Simulation summary

Task: estimate the PBE+D3(BJ) result for Sn₂ReMoS₈ in P3m1.
Answer: lattice constant a 3.392 Å, lattice constant c 23.58 Å, density 5.484 g/cm³, mean distance to the nearest neighbour 2.497 Å, shortest distance from Mo to its first shell of neighbours 2.459 Å and longest distance from Mo to its first shell of neighbours 2.462 Å